First-principles data

1. wurtz-stannite CdLi2S4Si, vacancy on the silicon sublattice: r2SCAN with HSE06 band edges (remark: further charges may be stable) transition level above valence band (-2/-4) 3.65 eV, transition level below conduction band (-2/-4) 0.22 eV
2. tetragonal YOF [P4/nmm], Zr on Y's site: HSE06 transition level above valence band (+1/0) 5.11 eV, transition level below conduction band (+1/0) 1.53 eV, transition level above valence band (0/-1) 5.73 eV, transition level below conduction band (0/-1) 0.91 eV
3. S4Sc2Sr [Pnma], sulfur self-interstitial: r2SCAN with HSE06 band edges (remark: further charges may be stable) transition level above valence band (0/-2) 2.06 eV, transition level below conduction band (0/-2) 0.27 eV
4. InGaZnO4 [P2/m], Hf on In's site next to Li on Zn's site, an ordered alloy: HSE06 transition level above valence band (+2/+1) 0.04 eV, transition level below conduction band (+2/+1) 2.94 eV, transition level above valence band (+1/0) 0.23 eV, transition level below conduction band (+1/0) 2.75 eV